First-principles data

DFT-r2SCAN run on Ca4MgCo3S8 (Fmm2) finished: mean nearest-neighbour (NN) distance of cobalt for a coordination number of 5 = 2.337 Å